compound; space group; method; result
K5FeO4; No. 61; r2SCAN+U; "mean Bader charge (K) 0.80 e; mean Bader charge (Fe) 1.65 e; mean Bader charge (O) -1.41 e"
Ca2Ag2Al; No. 71; r2SCAN; volume 23.9 Å³/atom